DFT results

Compound & Symmetry & Functional & Result \\
\hline
Pt5Cu7 & C222 & r2SCAN & Cu–Cu nearest-neighbor distance 2.60 Å; nearest-neighbour bond length d(Pt–Cu) 2.64 Å \\
Fe5Ni6Ga & Immm & r2SCAN & nearest-neighbour bond length d(Fe–Ni) 2.45 Å; nearest-neighbour bond length d(Ni–Ga) 2.47 Å; Fe–Fe nearest-neighbor distance 2.51 Å \\
Li2CeLuF8 & I-4 & r2SCAN+U & nearest-neighbour bond length d(Li–F) 1.89 Å; nearest-neighbour bond length d(Lu–F) 2.21 Å; nearest-neighbour bond length d(Ce–F) 2.36 Å \\
NaLi2NpBr6 & R3 & r2SCAN+U & nearest-neighbour bond length d(Li–Br) 2.68 Å; nearest-neighbour bond length d(Np–Br) 2.91 Å; nearest-neighbour bond length d(Na–Br) 2.92 Å \\
Sc2Nb4Si3C3 & C2/c & r2SCAN & nearest-neighbour bond length d(Nb–C) 2.16 Å; nearest-neighbour bond length d(Sc–C) 2.30 Å; nearest-neighbour bond length d(Nb–Si) 2.71 Å \\
Co5Ni4Ir & P1 & r2SCAN & Ni–Ni nearest-neighbor distance 2.44 Å; Co–Co nearest-neighbor distance 2.45 Å; nearest-neighbour bond length d(Co–Ni) 2.46 Å; nearest-neighbour bond length d(Co–Ir) 2.50 Å \\
Cs5Np2F12 & P-1 & r2SCAN+U & nearest-neighbour bond length d(Np–F) 2.28 Å; nearest-neighbour bond length d(Cs–F) 2.75 Å \\
Mg5Ag6 & Immm & r2SCAN & nearest-neighbour bond length d(Mg–Ag) 2.71 Å; Ag–Ag nearest-neighbor distance 2.86 Å \\
Ce4US10 & I4/m & r2SCAN & nearest-neighbour bond length d(U–S) 2.81 Å; nearest-neighbour bond length d(Ce–S) 2.84 Å \\
Hf2B3 & Cmcm & r2SCAN & B–B nearest-neighbor distance 1.82 Å; nearest-neighbour bond length d(Hf–B) 2.50 Å \\
HfTi2Zn & P4/mmm & r2SCAN & nearest-neighbour bond length d(Hf–Zn) 2.90 Å; Ti–Ti nearest-neighbor distance 2.90 Å \\
TiTaPdAu & P4mm & r2SCAN & nearest-neighbour bond length d(Ta–Pd) 2.70 Å; nearest-neighbour bond length d(Ti–Au) 2.71 Å \\
Zr8O2N & P-3m1 & r2SCAN & nearest-neighbour bond length d(Zr–O) 2.08 Å; nearest-neighbour bond length d(Zr–N) 2.24 Å \\
BaMnCoP2 & I-4m2 & r2SCAN & nearest-neighbour bond length d(Co–P) 2.31 Å; nearest-neighbour bond length d(Mn–P) 2.31 Å; nearest-neighbour bond length d(Ba–P) 3.36 Å \\
Ba4PtAu2 & C2/m & r2SCAN & nearest-neighbour bond length d(Ba–Pt) 3.15 Å; nearest-neighbour bond length d(Ba–Au) 3.27 Å \\
C16H12 & P21/c & r2SCAN+rVV10 & nearest-neighbour bond length d(C–H) 1.08 Å; C–C nearest-neighbor distance 1.34 Å \\
Cu2CdGeSeS3 & Cm & r2SCAN & nearest-neighbour bond length d(Ge–S) 2.26 Å; nearest-neighbour bond length d(Cu–S) 2.28 Å; nearest-neighbour bond length d(Ge–Se) 2.37 Å; nearest-neighbour bond length d(Cd–S) 2.55 Å \\
C10H14F3NO3S & P21 & r2SCAN+rVV10 & nearest-neighbour bond length d(H–N) 1.03 Å; nearest-neighbour bond length d(C–H) 1.08 Å; nearest-neighbour bond length d(C–O) 1.21 Å; C–C nearest-neighbor distance 1.33 Å; nearest-neighbour bond length d(C–F) 1.35 Å; nearest-neighbour bond length d(O–S) 1.50 Å \\
Ba2PdPtO6 & P-3m1 & r2SCAN & nearest-neighbour bond length d(Pd–O) 2.02 Å; nearest-neighbour bond length d(Pt–O) 2.03 Å; nearest-neighbour bond length d(Ba–O) 2.85 Å \\
ordered Zr0.75Ti0.25N & Pm-3m & r2SCAN & nearest-neighbour bond length d(Ti–N) 2.26 Å; nearest-neighbour bond length d(Zr–N) 2.26 Å \\
La2Si & P-62m & r2SCAN & nearest-neighbour bond length d(La–Si) 3.10 Å \\
Cs2RbHg3F12 & C2 & r2SCAN & nearest-neighbour bond length d(Hg–F) 2.01 Å; nearest-neighbour bond length d(Cs–F) 2.87 Å; nearest-neighbour bond length d(Rb–F) 2.89 Å \\
C12H11BrO2 & P21 & r2SCAN+rVV10 & nearest-neighbour bond length d(C–H) 1.08 Å; nearest-neighbour bond length d(C–O) 1.23 Å; C–C nearest-neighbor distance 1.36 Å; nearest-neighbour bond length d(C–Br) 1.90 Å \\
Rb2K3S3 & I4/m & r2SCAN+rVV10 & S–S nearest-neighbor distance 2.13 Å; K–K nearest-neighbor distance 2.98 Å; nearest-neighbour bond length d(K–S) 3.09 Å; nearest-neighbour bond length d(Rb–K) 3.37 Å \\
Ca4Ir3 & C2/c & r2SCAN & Ir–Ir nearest-neighbor distance 2.47 Å; nearest-neighbour bond length d(Ca–Ir) 2.83 Å \\
A15 Mo3Pt & Pm-3n & r2SCAN & Mo–Mo nearest-neighbor distance 2.49 Å; nearest-neighbour bond length d(Mo–Pt) 2.79 Å \\
K3Rh(C2O4)2Cl2·4H2O & C2/m & r2SCAN & nearest-neighbour bond length d(H–O) 0.97 Å; nearest-neighbour bond length d(C–O) 1.22 Å; nearest-neighbour bond length d(Rh–O) 2.03 Å; nearest-neighbour bond length d(Rh–Cl) 2.35 Å; nearest-neighbour bond length d(K–O) 2.73 Å \\
Ce2OsPt3Si4 & P-4m2 & r2SCAN & nearest-neighbour bond length d(Pt–Si) 2.43 Å; nearest-neighbour bond length d(Os–Si) 2.46 Å; nearest-neighbour bond length d(Ce–Pt) 3.20 Å \\
ordered Mg2.5Zn0.5In2 & P4/mmm & r2SCAN & nearest-neighbour bond length d(Mg–Zn) 2.85 Å; nearest-neighbour bond length d(Mg–In) 3.16 Å \\
Na2Y3AgSe6 & C2/m & r2SCAN+rVV10 & nearest-neighbour bond length d(Y–Se) 2.86 Å; nearest-neighbour bond length d(Ag–Se) 2.95 Å; nearest-neighbour bond length d(Na–Se) 2.96 Å \\
Er3Al2 & P42/mnm & r2SCAN & Al–Al nearest-neighbor distance 2.73 Å; nearest-neighbour bond length d(Er–Al) 3.03 Å \\
Tl2TmInBr6 & R3 & r2SCAN+rVV10 & nearest-neighbour bond length d(Tm–Br) 2.74 Å; nearest-neighbour bond length d(In–Br) 3.15 Å; nearest-neighbour bond length d(Tl–Br) 3.27 Å \\